First-principles data

Calculations on the complex formed by a barium-on-hafnium substitution and a calcium-on-hafnium substitution (BaHf–CaHf) in monoclinic HfO2 with HSE (remark: the host may rearrange around Ba_Hf–Ca_Hf(0); the host may rearrange around Ba_Hf(0); the host may rearrange around Ca_Hf(0)) yield a binding energy Eb (positive means attraction) for neutral defects of 1.70 eV.